Calculated properties

formula; symmetry; case; method; remark; E_f [eV]
monoclinic In₅Ga₂AsSb₆; Cm, monoclinic; neutral missing gallium atom (V_Ga) (next to 1 As and 3 Sb), 42-atom supercell, elemental reference states; DFT-HSE06; doubtful: it includes the strain energy of another functional's geometry; 3.3